First-principles data

Formula & Space group & System & Functional & Mean atomic volume [Å³ per atom] \\
\hline
orthorhombic AuPtAg10 & Fmmm & - & vdW-DF-cx & 17 \\
monoclinic Sc2CaSrN2O2 & Pm & - & rVV10 & 17 \\
Ag2CdSiSe4 & I-42m & +1% uniaxial strain along [001] & PBEsol & 25 \\
orthorhombic MgGeZn3O5 & Imm2 & - & HSE06 & 13 \\